Task: estimate the HSE06 result for V4TiO12 (R-3).
Answer: computed bandgap energy 3.05 eV

Q: What does r2SCAN+rVV10 give for Cd2SiAs2Br2 (P-4m2)?
A: The formation energy per atom is -0.45 eV per atom.

Q: What does r2SCAN give for Ta4SbSe (Pmma)?
A: The atomic volume is 20.8 Å3/atom.

Q: What does r2SCAN give for Ta3C2 (Fddd)?
A: The formation energy per atom is -0.65 eV per atom.

Q: What does r2SCAN+U give for CaY2Co2Si3O12 (I41/acd)?
A: The bulk modulus B is 166 GPa.

Q: What does r2SCAN give for ZrCoBi2 (P3m1)?
A: The atomic volume is 23.5 Å3/atom.

Task: estimate the r2SCAN result for MgLiSiS (R-3m).
Answer: bulk modulus B 55 GPa

Q: What does r2SCAN+rVV10 give for Sc3CsTe4 (R-3m)?
A: The formation energy per atom is -1.39 eV per atom.

In the lab, SiC (cubic, F-43m) shows a smallest direct gap of 6.0 eV (300 K).
Q: What does HSE06 give for 8H-silicon carbide?
A: The computed smallest valence-to-conduction band separation at the same k-point is 4.44 eV.

Task: estimate the r2SCAN+U, scaled to measurement result for CaTe2O5 (P42/nbc) (ion: Mn2+).
Answer: Mn²⁺ emission energy (r2SCAN+U) 1.96 eV

Task: estimate the derived from HSE06, and from the study of self-trapping (r2SCAN, with the carrier's self-interaction removed) result for Mg2As2O7 (magnesium pyroarsenate) (P21/c).
Answer: computed Eg − STH level depth 2.96 eV

Q: What does r2SCANh give for Hf22UMgO24N16 (Pm)?
A: The atomic volume is 13.9 Å3/atom.